Q: What does r2SCAN+rVV10 give for ZnHfN2 (space group I-42d)?
A: The theoretical largest eigenvalue gap in the neighborhood of the Fermi level is 2.518 eV and the theoretical energy gap between occupied and unoccupied states is 2.518 eV.

Q: What does BEEF-vdW give for Mo4Ni3 (space group P6/mmm)?
A: The elastic stiffness constant C33 is 477.1 GPa, the elastic stiffness constant C44 is 83.60 GPa and the Voigt-Reuss-Hill Poisson ratio ν_VRH is 0.334.

Q: What does DFT-PBEsol give for Cs₂Ti₂Te₃Se (space group P1)?
A: The volume per atom is 39 Å³ per atom.

Task: estimate the rVV10 result for a sheet of TiZrTaSe₆ (space group R3) (2 layers).
Answer: E_vac − EF 5.2 eV

Q: What does DFT-HSE06 give for a neutral Se vacancy in Y8NSe3S3 (space group R-3m) (30-atom cell, from the pure elements) (remark: doubtful: it includes the strain energy of another functional's geometry)?
A: The formation enthalpy is 4.2 eV.

Q: What does PBEsol+DMFT give for Cs₂KCuF₆ double perovskite?
A: The largest lasting magnetic moment of any d shell in the paramagnetic regime is 1.796 Bohr magnetons and the largest instantaneous d-electron local moment is 1.843 Bohr magnetons.

Task: estimate the DFT-r2SCAN result for Sb substituting for Se in Cu2InSeS2 (space group Cc) (1 in 6).
Answer: DOS within ~0.4 eV of EF 0.436 states/eV per atom

Task: estimate the r2SCAN+rVV10 result for a sheet of MnS₂O₆F₂ (space group P-3) (2 layers).
Answer: energy of cleavage 0.2 J/m^2